Simulation summary

Q: What does PET-OMat-S (machine-learned potential) give for Cd4SeTe3 (space group R3m) (+3% biaxial strain in the (10-10) plane)?
A: The strain energy per atom is 10.97 meV/atom and the mean in-plane stress σ∥ (positive = tensile) is 1.666 GPa.

Q: What does LDA give for ordered Sc0.25In0.25Al0.5N (space group I-4) (+1% biaxial strain in the (001) plane)?
A: The strain energy per atom is 1.334 meV/atom and the mean in-plane stress σ∥ (positive = tensile) is 1.718 GPa.